Within HSE06, C$_{13}$H$_{16}$O$_4$S (space group P2$_1$) is found to have a calculated least direct gap of 4.83 eV and a calculated band gap with spin-orbit coupling of 4.79 eV. BaGdZn3GaO7 (space group P63mc) was studied in r2SCAN, where its field gradient Vzz (Ga) equals 2.12 ×10²¹ V/m², its field gradient's asymmetry (Ga) equals 0.00, its quadrupole coupling size (Ga) equals 8.78 MHz and its highest NQR line (Ga) equals 4.39 MHz. Sc4GeSe3 (space group Cmmm) was studied in r2SCAN, where its states at the Fermi level equals 0.40 per eV per atom. In$_3$Ga$_3$Bi (space group R$\bar{3}$) was studied in r2SCAN, where its states at the Fermi level equals 0.42 per eV per atom. Within r2SCAN+U shifted to the HSE06 gap, Ni$_2$Fe$_3$V(PO$_4$)$_6$ (space group R3) is found to have a refractive index at long wavelengths of 1.93, an electronic permittivity of 3.72, a refractive index at 589 nm of 2.06, a birefringence at long wavelengths of 0.006, a birefringence at 589 nm of 0.044 and an onset of direct absorption at 1 per μm of 2.71 eV. Tl$_2$Tb$_2$HfS$_6$ (space group C2/m) was studied in r2SCAN+rVV10 shifted to the HSE06 gap (remark: 4f levels left out), where its calculated onset above band gap equals 0.80 eV, its onset of direct absorption at 10 per μm equals 3.52 eV, its direct absorption at 589 nm equals 0.00 per μm and its efficiency of an ideal solar cell 0.5 μm thick by direct absorption equals 3.6 %. YAl2Si2 (space group P-3m1) was studied in r2SCAN, where its states at the Fermi level equals 0.31 per eV per atom. Y$_5$Ir$_2$Ag (space group I4/mcm) was studied in r2SCAN, where its field gradient Vzz (Ag) equals -1.49 ×10²¹ V/m² and its field gradient's asymmetry (Ag) equals 0.00. ZnIr5Ti2B2 (space group P4/mbm, tetragonal) was studied in r2SCAN, where its states at the Fermi level equals 0.20 per eV per atom. Au5Ga2Al2 (space group P-1) was studied in r2SCAN, where its plasma frequency equals 5.58 eV, its rms Fermi velocity equals 9.02 ×10⁵ m/s, its resistivity times mean free path equals 15.2 ×10⁻¹⁶ Ω m², its lowest plasma frequency equals 5.07 eV, its highest plasma frequency equals 6.29 eV and its resistivity times mean free path along best axis equals 12.4 ×10⁻¹⁶ Ω m². Rh$_2$As (space group Fm$\bar{3}$m) was studied in r2SCAN, where its reflectance (450 nm) equals 38 %, its reflectance (550 nm) equals 50 %, its reflectance (633 nm) equals 49 % and its reflectance (650 nm) equals 49 %. Within r2SCAN+rVV10, BaCa$_4$Te$_5$ (space group C2/m) is found to have a distance to the next valence band of 0.00 eV.